First-principles data

Crystal; Space group; Method; Enthalpy of formation [eV/atom]
CaHf2S4; #10; r2SCAN+rVV10; -1.9